DFT results

At the DFT-PBEsol level, Al2O7Si2 [Fd-3m] shows a Poisson's ratio (Hill average) of 0.337, a longitudinal speed of sound in a polycrystal of 9.956 km/s, a transverse speed of sound in a polycrystal of 4.939 km/s and an elastic Debye temperature of 814.1 K.

In experiments on CsCl (CsCl type, Pm-3m), the longitudinal speed of sound is 2.82 km/s (286 K, Hill average from single-crystal constants, ultrasonic pulse) and the transverse speed of sound is 1.586 km/s (298 K, Hill average from single-crystal constants, ultrasonic pulse). In experiments on CsCl (Pm-3m), the Debye temperature is 166 K. In experiments on CsCl (cubic, Pm-3m), the Poisson's ratio is 0.27 (293 K, polycrystal average from single-crystal data). At the DFT-PBEsol level, rock-salt cesium chloride [Fm-3m] shows a Poisson's ratio (Hill average) of 0.304, a longitudinal speed of sound in a polycrystal of 2.645 km/s, a transverse speed of sound in a polycrystal of 1.404 km/s and an elastic Debye temperature of 135.4 K.

At the N12 level, Rh7Zn [Fm-3m] shows a Poisson's ratio (Hill average) of 0.283, a longitudinal speed of sound in a polycrystal of 5.908 km/s, a transverse speed of sound in a polycrystal of 3.252 km/s and an elastic Debye temperature of 451.7 K.

According to DFT-PBEsol, ordered Sr0.25Ca0.75O [Pm-3m] has a Poisson's ratio (Hill average) of 0.226, a longitudinal speed of sound in a polycrystal of 7.266 km/s, a transverse speed of sound in a polycrystal of 4.323 km/s and an elastic Debye temperature of 584.9 K.

When NaCl (Fm-3m) is measured, the Poisson's ratio is 0.252 (rock salt, 297 K, Hill average from single-crystal constants, resonance), the longitudinal speed of sound is 4.528 km/s (rock salt, 297 K, Hill average of measured single-crystal constants, resonance), the transverse speed of sound is 2.59 km/s (halite, isotropic polycrystalline average) and the Debye temperature is 281 K (rock salt). At the vdW-DF2 level, rock-salt NaCl shows a Poisson's ratio (Hill average) of 0.246, a longitudinal speed of sound in a polycrystal of 5.062 km/s, a transverse speed of sound in a polycrystal of 2.939 km/s and an elastic Debye temperature of 340.9 K.

At the DFT-PBEsol level, tetragonal barium tungstate (C2/c starting geometry) shows a Poisson's ratio (Hill average) of 0.324, a longitudinal speed of sound in a polycrystal of 3.859 km/s, a transverse speed of sound in a polycrystal of 1.971 km/s and an elastic Debye temperature of 258.5 K.

At the DFT-PBEsol level, H6PdRb2 [Fm-3m] shows a Poisson's ratio (Hill average) of 0.290, a longitudinal speed of sound in a polycrystal of 2.819 km/s, a transverse speed of sound in a polycrystal of 1.532 km/s and an elastic Debye temperature of 198.8 K.